ordered WSi₁.₅Ge₀.₅ in Amm2, orthorhombic by r2SCAN meta-GGA → volume 14.1 Å³/atom
Hf₂Ta₂C₃ in C2/m, monoclinic by r2SCAN meta-GGA → calculated band gap 0.00 eV